Computed values

Cu2Ag2Li (Cmcm, #63); PET-MAD-S 1.6 (machine-learned potential); Debye characteristic temperature from elastic data 290.0 K
Li3H2F (Immm, #71); PBE0-1/3+SOC; Debye characteristic temperature from elastic data 923.0 K
BaHN (I4mm); DFT-PBEsol; Debye characteristic temperature from elastic data 256.7 K
ZnCa2O3 (P-3m1, #164); DFT-PBEsol; Debye characteristic temperature from elastic data 469.5 K
AlGa2In3Sb6 (Pmm2, #25); PET-OMat-S (machine-learned potential); Debye characteristic temperature from elastic data 211.7 K
Al2AgPd (P4/mmm, #123); DFT-PBEsol; Debye characteristic temperature from elastic data 321.5 K
Zn4Cd4S5Se3 (R3m, #160); DFT-PBEsol; Debye characteristic temperature from elastic data 244.4 K
Ca3SrS4 (P4/mmm, #123); DFT-PBEsol; Debye characteristic temperature from elastic data 419.8 K
IrAuO2 (P63/mmc, #194); SG4; Debye characteristic temperature from elastic data 254.7 K
Sr2PdAg (R3m); DFT-HSE06; Debye characteristic temperature from elastic data 136.5 K
AlGaNP (Pmc21, #26); PET-OMAD-S (machine-learned potential); Debye characteristic temperature from elastic data 540.4 K
AlCd2AgSe4 (I-42m, #121); N12; Debye characteristic temperature from elastic data 206.1 K
K3AgBr3I (Cm); DFT-HSE06; Debye characteristic temperature from elastic data 137.7 K
Pb3ZnSTeSe2 (Amm2); PET-OMAD-S (machine-learned potential); Debye characteristic temperature from elastic data 145.5 K
BaAs2B2O7 (R32, #155); DFT-PBEsol; Debye characteristic temperature from elastic data 427.8 K
SrRa3Se4 (Cmmm, #65); DFT-PBEsol; Debye characteristic temperature from elastic data 187.1 K
HfAg2BaSe4 (I222, #23); DFT-PBEsol; Debye characteristic temperature from elastic data 134.5 K
SnSr6GeO2 (Fm-3m, #225); MACE-MPA-0+D3(BJ) (machine-learned potential); Debye characteristic temperature from elastic data 322.3 K
AlNiTa (Imma, #74); DFT-PBEsol; Debye characteristic temperature from elastic data 476.1 K
Mo3Ti3Si4 (Amm2, #38); DFT-PBEsol; Debye characteristic temperature from elastic data 588.8 K
ScCaSe2 (P4/mmm, #123); DFT (LDA); Debye characteristic temperature from elastic data 376.6 K
Al2CuAgS4 (I-42m, #121); DFT (LDA); Debye characteristic temperature from elastic data 340.9 K
ScRbSe2 (R-3m, #166); DFT (LDA); Debye characteristic temperature from elastic data 280.6 K
Al2In3P4As (Imm2, #44); PET-OMAD-S (machine-learned potential); Debye characteristic temperature from elastic data 323.1 K